Calculated properties

formula, case, theory, remark, ΔE_rxn per atom removed (overall reaction) [eV]
HfF4(100), "reaction Hf* + 4 F* + 4 C2H6(g) → Hf vacancy + Hf(C2H5)4(g) + 4 HF(g) at a top Hf atom (originally bonded to 6 F), 1.52 nm² cell", r2SCAN+rVV10, this method missed its lab check on which materials etch, 13.80
(-111)-oriented β-ZrF4 surface, "reaction Zr* + 4 F* + 2 CO(g) → Zr vacancy + ZrF4(CO)2(g) at a top Zr atom (originally bonded to 6 F), 1.80 nm² cell", HSE06-D3(BJ)//r2SCAN+rVV10, not checked against measurements, 1.89
"surface-fluorinated α-Al2O3(0001), 15.3 F nm⁻²", "reaction Al* + 3 F* + 2 THF(g) → Al vacancy + AlF3(THF)2(g) at a top Al atom (originally bonded to 3 O and 3 F), 1.37 nm² cell", ωB97M-V//r2SCAN+rVV10, not checked against measurements, 2.13
InF3(01-12), "reaction In* + 3 F* + Sn(acac)2(g) → In vacancy + InF2(acac)(g) + SnF(acac)(g) at a top In atom (originally bonded to 6 F), 1.17 nm² cell", rev-vdW-DF2//r2SCAN+rVV10, r2SCAN+rVV10 missed its lab check on which materials etch, 3.24
AlF3 in the amorphous phase, "reaction Al* + 3 F* + 2 HNMe2(g) → Al vacancy + AlF(NMe2)2(g) + 2 HF(g) at a top Al atom (originally bonded to 5 F), 1.39 nm² cell", rev-vdW-DF2//r2SCAN+rVV10, r2SCAN+rVV10 missed its lab check on which materials etch; one site of one small amorphous model, 5.60
bare bixbyite-type In2O3(111), "reaction In* + 3 HCl(g) + NH3(g) → In vacancy holding 3 H + InCl3(NH3)(g) at a top In atom (originally bonded to 5 O), 1.78 nm² cell", r2SCAN+rVV10, not checked against measurements; the last uptake includes an O atom's return to its site, -2.66
HfF4(100), "reaction Hf* + 4 F* + 2 CF3COOH(g) → Hf vacancy + HfF2(CF3COO)2(g) + 2 HF(g) at a top Hf atom (originally bonded to 6 F), 1.52 nm² cell", r2SCAN+rVV10, this method missed its lab check on which materials etch, 4.01
amorphous HfO2 with 6.7 F per nm², "reaction Hf* + 4 F* + PMe3(g) → Hf vacancy + HfF4(PMe3)(g) at a top Hf atom (originally bonded to 5 F and 1 O), 1.19 nm² cell", ωB97M-V//r2SCAN+rVV10, "not checked against measurements; one patch of a glass that a learned potential made; the surface is metastable, as it has a lower form", 3.56